Q: What does LAK give for PbSiBi₂ (R3m) (remark: doubtful: it includes the strain energy of another functional's geometry)?
A: The formation energy is 0.42 eV/atom.

Task: estimate the PBE result for RuCo₂Ni₃Si₃ (Amm2) (remark: doubtful: it includes the strain energy of another functional's geometry).
Answer: formation energy -0.42 eV/atom

Q: What does optB88-vdW give for Sr₂TiSnO₆ (P4/mbm)?
A: The formation energy is -3.02 eV/atom.

Task: estimate the LDA result for ScP2 (P6/mmm).
Answer: formation energy -0.62 eV/atom

Q: What does PET-OMat-S (machine-learned potential) give for HfZr₂VN₄ (C2/m)?
A: The formation energy is -1.59 eV/atom.

Q: What does SCAN give for MgCdZn₂Te₄ (P4̄m2) (remark: doubtful: it includes the strain energy of another functional's geometry)?
A: The formation energy is -0.59 eV/atom.

Q: What does TPSS give for AgSbHf2O6 (R3) (remark: doubtful: it includes the strain energy of another functional's geometry)?
A: The formation energy is -2.37 eV/atom.

Q: What does r2SCAN give for tetragonal Bi₄Ti₃O₁₂ (relaxed from Fmmm) (remark: doubtful: it includes the strain energy of another functional's geometry)?
A: The formation energy is -2.27 eV/atom.